DFT results

r2SCAN predicts that AgAl5 [P4/mmm, No. 123] has an imaginary part of the dielectric constant due to interband transitions at 0.5 eV of 164, an imaginary part of the dielectric constant due to interband transitions at 0.75 eV of 77, an imaginary part of the dielectric constant due to interband transitions at 1 eV of 51, an imaginary part of the dielectric constant due to interband transitions at 1.25 eV of 37, an imaginary part of the dielectric constant due to interband transitions at 1.5 eV of 28 and an imaginary part of the dielectric constant due to interband transitions at 2 eV of 32.